1. La6CN2O3 in C2/m, No. 12: DFT (PBEsol) density of electronic states g(E) within roughly 0.4 eV on either side of the Fermi level 0.253 states/eV per atom, G_Hill 65.87 GPa, isotropic Young's modulus in the Voigt–Reuss–Hill (VRH) scheme 168.9 GPa, Poisson's ratio (Voigt–Reuss–Hill average) 0.282
2. TaW3S5Te3 in Pm, No. 6: DFT (LDA) density of electronic states g(E) within roughly 0.4 eV on either side of the Fermi level 0.365 states/eV per atom
3. dipalladium silicide in P31m, No. 157, Bi substitutional on Pd (Bi(Pd)) (4-fold site), 1 of 18 replaced: r2SCAN-L density of electronic states g(E) within roughly 0.4 eV on either side of the Fermi level 0.277 states/eV per atom
4. Hf5Mo5Ge6 (hafnium molybdenum germanide) in P321, No. 150: HSE12s density of electronic states g(E) within roughly 0.4 eV on either side of the Fermi level 0.491 states/eV per atom
5. TiPtCu4 intermetallic in F-43m, No. 216, Sc substitutional on Ti (Sc(Ti)), 1 of 4 replaced: hybrid DFT (HSE06) density of electronic states g(E) within roughly 0.4 eV on either side of the Fermi level 0.364 states/eV per atom
6. TiFeCoGa intermetallic in F-43m, No. 216, neutral vacant Co site (Vac(Co)), supercell size: 32 atoms: MS-PBEl density of electronic states g(E) within roughly 0.4 eV on either side of the Fermi level 0.341 states/eV per atom
7. B2 PdCu in Pm-3m, Pt substituting for Cu, 3.12% Pt: r2SCAN+SOC (remark: doubtful) density of electronic states g(E) within roughly 0.4 eV on either side of the Fermi level 0.979 states/eV per atom
8. bcc gold: HISS density of electronic states g(E) within roughly 0.4 eV on either side of the Fermi level 0.218 states/eV per atom
9. SrPtAl2Si (strontium platinum aluminum silicide) in Fmm2, No. 42: DFT (LDA) density of electronic states g(E) within roughly 0.4 eV on either side of the Fermi level 0.352 states/eV per atom
10. Ta3TiVC5 (tantalum titanium vanadium carbide) in R3m, No. 160, neutral vanadium on the Ti site, supercell size: 40 atoms: DFT (PBEsol) density of electronic states g(E) within roughly 0.4 eV on either side of the Fermi level 0.353 states/eV per atom
11. DyNi4Cd in F-43m, La substituting for Dy, 1 in 4: hybrid DFT (HSE06) (remark: not the ground state) density of electronic states g(E) within roughly 0.4 eV on either side of the Fermi level 0.346 states/eV per atom, DOS spin polarization near EF -17.13 %, total spin magnetic moment of the cell 19.94 μ_B, highest spin moment of any atom 4.911 μ_B
12. PtNi3Si5 (platinum nickel silicide) in P3m1, No. 156, Ga substitutional on Si (Ga(Si)) (site 5 of 5), 1 of 20 replaced: optB88-vdW density of electronic states g(E) within roughly 0.4 eV on either side of the Fermi level 0.300 states/eV per atom